First-principles data

vdW-DF-cx run on hexagonal Ti3Sn (remark: doubtful: it includes the strain energy of another functional's geometry) finished: enthalpy of formation = -0.33 eV per atom
r2SCAN meta-GGA run on PuRh3 in Pm-3m, +3.6% biaxial strain in the (111) plane, other dimensions held (remark: without LO-TO splitting) finished: ω_max(Γ) = 151 1/cm
DFT (PBEsol) run on rubidium fluoride in Fm-3m, on the lattice of CsF finished: ⟨dNN⟩ = 2.974 Å, mean distance between the rubidium site and the 6 closest atoms = 2.974 Å
PET-OMat-S (machine-learned potential) run on LaErLi2Si2 in P-3m1 finished: min. optical phonon freq. at Γ (imag. as negative) = 77.07 1/cm